Calculated properties

Crystal	Space group	System	Method	Remark	Result
L12 TiCo3	Pm-3m, no. 221	uniaxial [111] strain of -0.75%	TASK	doubtful	density of states within about 0.2 eV of the Fermi level 0.776 states/eV per atom; mean Fermi velocity 2.987 10⁵ m/s; spin polarisation near the Fermi level -91.18 %; largest spin moment on one atom 1.262 μB
VPtSe3Te	Cm	-	MS-PBEl	-	density of states within about 0.2 eV of the Fermi level 0.186 states/eV per atom; spin polarisation near the Fermi level 10.84 %; largest spin moment on one atom 1.327 μB